## Co2NbAl (No. 139)
r2SCAN results
minimum site-exchange energy of two unlike atoms: 0.92 eV

## Ba2CaTe3 (No. 164)
r²SCAN+rVV10 results
K0: 35 GPa

## CaLaAlO4 (No. 107), (101) slab
r2SCAN results
surface energy: 1.47 J/m2

## TaWC2 (No. 194)
r2SCAN results
K0: 363 GPa